Calculations on Mg3CdSe4 [Pmn21] with r2SCAN yield a shear modulus μ of 17 GPa and a Young's modulus of elasticity of 45 GPa.

With r2SCAN, we obtain for YCoSi$_{2}$ [Cmcm, orthorhombic] a heat of formation of -0.7 eV atom⁻¹.

Calculations on Th$_{2}$NiP$_{2}$ [P6$_{3}$/mmc, hexagonal] with r2SCAN yield a mass per unit volume of 9.30 g/cm³, an E$_{hull}$ (compound itself excluded from the hull) of -12 meV atom⁻¹, a cohesive energy per atom of 6.15 eV atom⁻¹ and a total DOS at the Fermi energy of 0.26 per eV per atom.

With r2SCAN, we obtain for Ag$_{16}$Hg$_{7}$RuSi$_{8}$O$_{32}$ [P1, triclinic] a mass per unit volume of 7.30 g/cm³, an E$_{hull}$ (compound itself excluded from the hull) of 111 meV atom⁻¹, a cohesive energy per atom of 4.10 eV atom⁻¹ and a total DOS at the Fermi energy of 0.05 per eV per atom.

With r2SCAN, we obtain for Au2O [Pn-3m] a magnetic moment per atom of 0.0 μB/atom.

With r2SCAN, we obtain for the (111) face of ScMnPt$_{2}$ [P4/mmm, tetragonal] a surface energy of 1.4 J/m^2.

Calculations on the (10$\bar{1}$0) face of Pd$_{2}$BiPo [P$\bar{6}$m2, hexagonal] with r2SCAN+rVV10 yield a surface energy of 0.8 J/m^2.

With r2SCAN, we obtain for TiNbTc$_{2}$ [Fm$\bar{3}$m, cubic] a heat of formation of -0.5 eV atom⁻¹.

Calculations on SnGeO$_{4}$ [Cmmm, orthorhombic] with r2SCAN+rVV10 yield a heat of formation of -1.9 eV atom⁻¹.

With r2SCAN+rVV10, we obtain for CuRuO$_{4}$ [Cmmm, orthorhombic] a magnetic moment per atom of 0.0 μB/atom.

With r2SCAN, we obtain for C14 MgIr$_{2}$ a lowest antisite pair formation energy of 2.35 eV.

With r2SCAN, we obtain for LiGeF$_{5}$ [C2/c, monoclinic] a mass per unit volume of 3.40 g/cm³, an E$_{hull}$ (compound itself excluded from the hull) of -11 meV atom⁻¹ and a cohesive energy per atom of 4.19 eV atom⁻¹.

Calculations on CuCd$_{2}$AlSeS$_{3}$ [Cm, monoclinic] with r2SCAN yield a clamped-ion permittivity ε$_{∞}$ computed with the r2SCAN functional of 6.10.

With r2SCAN, we obtain for PdZn$_{7}$Ge$_{8}$As$_{12}$P$_{4}$ [P1, triclinic] a compression modulus of 73 GPa.

Calculations on Pb$_{Sb}$ in CuAu-ordered InGaSb$_{2}$ [P$\bar{4}$m2, tetragonal] with r2SCAN+rVV10, against HSE06's band edges yield an acceptor transition level relative to the valence band maximum of 0.15 eV and a deepest defect energy level (above the VBM or below the CBM, whichever is closer) of 0.15 eV.

With r2SCAN with the RPA's correction, we obtain for W$_{2}$CuAl$_{5}$ [P$\bar{4}$m2, tetragonal] an average vacancy-set energy with RPA correction of 1.99 eV.